Computed values

orthorhombic Sc11Co4In9(110) (Cmmm) / r2SCAN (remark: on (110), next to Sc) / energy of dissociatively adsorbed H2 with adjacent fragments, using the r²SCAN functional: -2.08 eV
α-zirconium monosilicide(210) / r2SCAN (remark: on (210), next to Si and Zr) / energy of dissociatively adsorbed H2 with adjacent fragments, using the r²SCAN functional: -0.23 eV
cubic hafnium ditelluride(100) (Fd-3m) / r2SCAN (remark: on (100), nearest to Hf and Te) / energy of dissociatively adsorbed H2 with adjacent fragments, using the r²SCAN functional: 0.48 eV
cubic Ba12Ga3O4(110) (Im-3) / r2SCAN (remark: on the first side of (110), next to Ba and Ga) / energy of dissociatively adsorbed H2 with adjacent fragments, using the r²SCAN functional: -1.24 eV
hexagonal Zr2NbB6(0001) (P6/mmm) / r2SCAN (remark: on the Zr side of (0001), next to Zr) / energy of dissociatively adsorbed H2 with adjacent fragments, using the r²SCAN functional: -2.40 eV
orthorhombic Cu2GeTeS2(010) (Imm2) / r2SCAN (remark: on (010), next to Cu, Ge and S) / energy of dissociatively adsorbed H2 with adjacent fragments, using the r²SCAN functional: 0.37 eV
orthorhombic Ti2ZnN(010) (Cmcm) / r2SCAN (remark: on (010), next to Ti and Zn) / energy of dissociatively adsorbed H2 with adjacent fragments, using the r²SCAN functional: -1.06 eV
monoclinic Cu2CdGeTeSe3(010) (Cm) / r2SCAN (remark: on (010), next to Cd, Cu and Se) / energy of dissociatively adsorbed H2 with adjacent fragments, using the r²SCAN functional: 0.04 eV